gaseous PtF⁻, singlet, anion of: platinum monofluoride
functional: ωB97X-D3(BJ)
stockholder (Hirshfeld) charge on Pt: -0.59 e
stockholder (Hirshfeld) charge on F: -0.41 e